amorphous SiO₂ network, reaction Si-O + HCl → Si-Cl + H-O of one molecule with one Si-O bond, for one representative 1.62 Å Si–O bond, attacked Si coordinated by 4 O, leaving O by 2 Si, Si–O–Si angle 140° by PBE0-D3(BJ) on r2SCAN+rVV10 geometries (remark: barely checked against measurements; a learned potential made the glass; probably about 0.2 eV too low, to judge by coupled cluster on molecules; the attacked bond doesn't fully break) => relative TS energy ΔETS (w.r.t. the gas-phase reactant and guest-free glass) 1.56 eV, activation energy relative to the molecule's lowest-energy state next to the bond 2.00 eV